DFT results

formula; space group; theory; net spin moment [μ_B/atom]
Ca2PI; R-3m; DFT (r2SCAN); 0.00